The reaction Sn-O-H* + SiMe3(NMe2) → Sn-O-SiMe3* + HNMe2 (next cycle's ligand exchange; following O-H* + SnCl4 → O-SnCl3* + HCl and then O-SnCl3* + H2O → O-SnCl2(OH)* + HCl and then O-SnCl2(OH)* + H2O → O-SnCl(OH)2* + HCl and then O-SnCl(OH)2* + H2O → O-Sn(OH)3* + HCl; the grafted Sn is bonded to one O and one OH of the surface) on α-cristobalite SiO2(101) with a single-silanol density of 4.9 nm⁻² (calculated in a cell of 1.63 square nanometers) was studied in r²SCAN+rVV10 (remark: the reference surface relaxed to a lower form; the saddle covers only a later part of the step; the starting fragment isn't quite the equation's; charges from the smooth valence density), where its Bader charge QB (reacting O, TS) equals -1.39 e, its Bader charge QB (reacting H, TS) equals 0.51 e, its Bader charge QB (reacting Si, TS) equals 2.84 e and its Bader charge QB (reacting N, TS) equals -1.30 e.